Task: estimate the r²SCAN result for Sc6Ta2C7 [Fm-3m].
Answer: volumetric mass density 6.19 g/cm^3, decomposition energy (negative if stable) 42 meV per atom, cohesive energy per atom 6.91 eV/atom and total density of states (TDOS) at E_F 0.26 per eV per atom

Task: estimate the r²SCAN result for the Y-Th-Sn compound Y2Th3Sn3 [P6_3/mcm].
Answer: volumetric mass density 8.53 g/cm^3, decomposition energy (negative if stable) 35 meV per atom, cohesive energy per atom 5.13 eV/atom and total density of states (TDOS) at E_F 0.71 per eV per atom

Task: estimate the r²SCAN result for scandium molybdenum nitride (Sc3Mo8N16) [R-3m].
Answer: volumetric mass density 6.84 g/cm^3, decomposition energy (negative if stable) 48 meV per atom, cohesive energy per atom 5.84 eV/atom and total density of states (TDOS) at E_F 0.34 per eV per atom

Q: What does r2SCAN+rVV10 give for the Na-Pt-Al compound NaPt2Al [P4/mmm]?
A: The volumetric mass density is 11.49 g/cm^3, the decomposition energy (negative if stable) is -1 meV per atom, the cohesive energy per atom is 5.01 eV/atom and the total density of states (TDOS) at E_F is 0.25 per eV per atom.

Task: estimate the r²SCAN result for zinc nickel oxide (Zn2NiO4) [P4_122].
Answer: volumetric mass density 6.01 g/cm^3, decomposition energy (negative if stable) -5 meV per atom and cohesive energy per atom 4.06 eV/atom

Q: What does r2SCAN+rVV10 give for the Ba-Rh-Ir-Al compound BaRh3IrAl4 [P4/nmm]?
A: The volumetric mass density is 8.10 g/cm^3, the cohesive energy per atom is 5.65 eV/atom and the total density of states (TDOS) at E_F is 0.242 per eV per atom.

Task: estimate the r²SCAN result for thallium zinc cobalt sulfide (TlZn8Co15S32) [C2/m] (without spin polarization).
Answer: volumetric mass density 4.86 g/cm^3 and cohesive energy per atom 3.81 eV/atom

Q: What does r²SCAN give for scandium gallium oxide (Sc3GaO6) [R-3]?
A: The volumetric mass density is 4.39 g/cm^3 and the cohesive energy per atom is 6.60 eV/atom.